Computed values

According to DFT-r2SCAN, Co2Ge3 [C2/c] has a bulk modulus B of 131 GPa.